Calculated properties

## junction between AlxGa1−xN (x = 0.375) and InxAl1−xN (x = 0.125) on AlN(0001)
HSE06 + spin-orbit coupling results
ΔEc (In0.125Al0.875N relative to Al0.375Ga0.625N): 0.141 eV
computed energy gap of Al0.375Ga0.625N: 4.13 eV
computed energy gap of In0.125Al0.875N: 4.46 eV

## junction between LaxBi1−xInO3 (x = 0.5) and potassium tantalate on SrSnO3(001)
a dielectric-dependent hybrid + spin-orbit coupling results
remark: this method failed a lab check: barrier for electrons
ΔEc (KTaO3 relative to La0.5Bi0.5InO3): -1.04 eV

## junction between potassium niobate and K0.5Na0.5Ta0.75Nb0.25O3 on K0.5Na0.5Ta0.75Nb0.25O3(001)
a dielectric-dependent hybrid + spin-orbit coupling results
remark: this method failed a lab check: barrier for electrons
ΔEc (K0.5Na0.5Ta0.75Nb0.25O3 relative to KNbO3): 0.538 eV

## junction between Zn0.25Mg0.75S0.4375Te0.5625 and Hg0.125Zn0.875Se0.1875Te0.8125 on ZnTe(001)
HSE06 + spin-orbit coupling results
ΔEc (Hg0.125Zn0.875Se0.1875Te0.8125 relative to Zn0.25Mg0.75S0.4375Te0.5625): -0.337 eV
ΔEv (Zn0.25Mg0.75S0.4375Te0.5625 relative to Hg0.125Zn0.875Se0.1875Te0.8125): -0.717 eV
computed energy gap of Zn0.25Mg0.75S0.4375Te0.5625: 2.54 eV
computed energy gap of Hg0.125Zn0.875Se0.1875Te0.8125: 1.49 eV